formula; symmetry; theory; D_calc [g/cm^3]; energy relative to the most stable decomposition products [meV/atom]
Ge2MoO6; C2/c; r2SCAN+U; 4.70; 109